DFT results

Task: estimate the PBEsol result for MgZn₂CdTe₂Se₂ (space group Pm) (remark: doubtful).
Answer: static k value 10.7

Task: estimate the r²SCAN result for NaLi₃H₄Se₄ (space group C2).
Answer: mean Li–neighbor distance (12 nearest neighbors) 3.120 Å and mean Na–neighbor distance (12 nearest neighbors) 3.119 Å

Task: estimate the HSE06 result for ordered Sc₀.₅Ga₀.₅N (space group Amm2).
Answer: D_calc 5.681 g/cc, ⟨dNN⟩ 2.092 Å, a-axis length 4.405 Å, cell length b 4.410 Å, c-axis lattice parameter 12.88 Å and average distance from the Ga site to its 6 nearest neighbors 2.171 Å

Task: estimate the r²SCAN result for Al₂BiSbTe₄ (space group P2/m) (on the lattice of Al2BiAsTe4).
Answer: min. optical phonon freq. at Γ (imag. as negative) 23.77 cm⁻¹

Q: What does PBEsol on HSE06 bands + spin-orbit coupling give for SiGe (space group Pmma) (remark: doubtful)?
A: The one-third of the trace of the electron mobility tensor at room temperature is 639.1 cm²/Vs and the directionally averaged hole mobility at room temperature is 2565 cm²/Vs.

Q: What does r²SCAN give for La₂AgCuSi₂ (space group P6̄m2)?
A: The ΔHf is -0.63 eV atom⁻¹.

Q: What does PBEsol give for LaThN₂I (space group P2₁/m) (at 2 GPa)?
A: The average volume per atom is 24.0 Å³/atom.

Q: What does r²SCAN give for NbMnIrNi (space group Pmmm) (remark: without LO-TO splitting)?
A: The highest Γ-point phonon frequency is 270 cm⁻¹.

Q: What does PET-MAD-S 1.6 (machine-learned potential) give for MgAgF₄ (space group I4/mcm)?
A: The min. optical phonon freq. at Γ (imag. as negative) is -41.66 cm⁻¹.

Task: estimate the PBEsol+DMFT result for Sc2NbVO7 (space group Cm).
Answer: largest persistent d-electron local moment in the paramagnet 1.896 Bohr magnetons and largest equal-time local magnetic moment of any d shell 2.151 Bohr magnetons

Q: What does AM05 give for Y₂AlN₃ (space group Immm)?
A: The calculated bandgap energy is 0.52 eV.

Q: What does PBEsol give for MgBi₄O₈ (space group P1̄) (+2% biaxial strain in the (001) plane)?
A: The min. optical phonon freq. at Γ (imag. as negative) is 51.12 cm⁻¹.

Q: What does r²SCAN give for SrAl2SnO6 (space group R3)?
A: The average volume per atom is 10.7 Å³/atom.

Task: estimate the r²SCAN result for Y2CuAu (space group Fm-3m) (remark: without LO-TO splitting).
Answer: highest Γ-point phonon frequency 165 cm⁻¹

Task: estimate the r2SCAN+D3(BJ) result for GeBiTe3 (space group R-3) (+3% uniaxial strain along [1-100]) (remark: without LO-TO splitting).
Answer: highest Γ-point phonon frequency 289 cm⁻¹

Q: What does GFN1-xTB (tight binding) give for zinc-blende BeTe (+2.25% shear strain between [110] and [001])?
A: The E_strain is 2.522 meV atom⁻¹ and the shearing stress (τ) is 1.678 GPa.